Simulation summary

lithium beryllium silicate (space group I-42m), temperature: 300, mass of: Be, mass: 40.0 / Boltzmann equation in PET-MAD, on a structure that the potential relaxed and DFT didn't, with Be's mass set to 40 / κ_C/(κ_P + κ_C) at T = 300 K (MLIP-based phonon BTE, mass substitution on one element) 1 % / four-phonon scattering fraction for heat-carrying phonons at 300 K (BTE, MLIP, one element's mass changed) 4 % / phonon MFP at 50% κ_L accumulation at 300 K from the MLIP-based BTE with the atomic mass of one element modified 52.6 nm